non-crystalline In–Ga–Zn oxide with [In]:[Ga]:[Zn] = 2:3:1, O atom (bonded to 1 In and 2 Ga; 3.36 Å from the defect) at interstitial H (charge -1; as H on metal; nearest metals In at 1.7 Å, In at 3.0 Å, Ga at 3.1 Å, Ga at 3.3 Å and Ga at 3.6 Å)
functional: LAK on r²SCAN geometries
remark: such values missed their lab check; a learned potential made the glass; usually not the lowest form at this charge
¹⁷O C_Q: 4.09 MHz

amorphous In-Zn oxide (In:Zn = 1:1), O atom (bonded to 3 In; 3.11 Å from the defect) at an O vacancy (charge +2; the missing O was bonded to 1 In and 2 Zn; nearest metals Zn at 2.1 Å, Zn at 2.1 Å, In at 2.5 Å, In at 3.4 Å and Zn at 3.5 Å)
functional: LAK on r²SCAN geometries
remark: such values missed their lab check; a learned potential made the glass
¹⁷O C_Q: 4.96 MHz